Computed values

1. Au2S [Pbcm], carriers: holes: a model fitted to full electron-phonon transport (PBEsol, on bands fitted to HSE06's, with spin-orbit coupling) peak directionally averaged thermoelectric power factor for holes, predicted by a model fit to full matrix elements 19 μW/(cm K²)
2. chalcopyrite LiGaTe$_2$, carriers: holes: a model fitted to full electron-phonon transport (PBEsol, on bands fitted to HSE06's, with spin-orbit coupling) peak directionally averaged thermoelectric power factor for holes, predicted by a model fit to full matrix elements 6.1 μW/(cm K²)